* MgSc6Ir5 [Immm], (001) surface, 13.7 Å film: r2SCAN work function 3.77 eV
* hexagonal ZnPtSr [P63/mmc, #194]: PBEsol calculated band gap 0.00 eV